Simulation summary

Formula & Space group & Functional & Remark & Formation energy [eV atom⁻¹] \\
\hline
Al3Ga3Ni4V2 & I4/mmm & rVV10 & - & -0.4 \\
Ta3Nb3Ir2 & R32 & HSE06 hybrid DFT & doubtful: it includes the strain energy of another functional's geometry & -0.6 \\
CoGa2Rh3 & P-3m1 & DFT (PBEsol) & - & -0.4 \\
ordered Hf0.5Zr0.5Au4 & P4/m & PET-OMat-S (machine-learned potential) & - & -0.4 \\
AsBGaSb & I212121 & revTPSS & doubtful: it includes the strain energy of another functional's geometry & 0.1 \\
Cl6Cs2PbZn & Fm-3m & DFT (PBEsol) & - & -1.6 \\
MgSe6Zn5 & Cm & WC & - & -0.7 \\
GeMg4Rh2Sn & P-6m2 & optB88-vdW & doubtful: it includes the strain energy of another functional's geometry & -0.4 \\
Ba3In4O9 & R-3 & SCAN+rVV10 & doubtful: it includes the strain energy of another functional's geometry & -2.3 \\
As4HfZr2 & I-42d & r2SCAN meta-GGA & - & -1.0 \\
La3N3Zn & P4/mmm & DFT-LDA & doubtful: it includes the strain energy of another functional's geometry & -1.3 \\
C2N4NbTa4Zr & Cm & r2SCAN meta-GGA & - & -1.0 \\
InGa2SbAs2 & Imm2 & PET-OMAD-S (machine-learned potential) & - & -0.2 \\
PdSbV6 & Pm-3 & HSE06 hybrid DFT & doubtful: it includes the strain energy of another functional's geometry & -0.2 \\
MgSe4Te & P2/c & vdW-DF2 & - & -0.3 \\
Sc2RhAu & P4/mmm & MACE-MPA-0 (machine-learned potential) & - & -0.9 \\
AlCuMg2 & Amm2 & rev-vdW-DF2 & doubtful: it includes the strain energy of another functional's geometry & -0.1 \\
CrMo2W & F-43m & HSE06 hybrid DFT & - & 0.3 \\
Ag2GeMgSeTe3 & Cm & optB88-vdW & - & -0.3 \\
Ag4ScTi3 & I4mm & SOGGA11 & - & -0.1 \\
BaAu3In & I4mm & HSE06 hybrid DFT & - & -0.5 \\
CaHfNi2 & P4/mmm & HSE06 hybrid DFT & - & -0.3 \\
AuCuGa2O4 & P-6m2 & r2SCAN meta-GGA & - & -1.4 \\
IrPSe & P213 & r2SCAN meta-GGA & - & -0.7 \\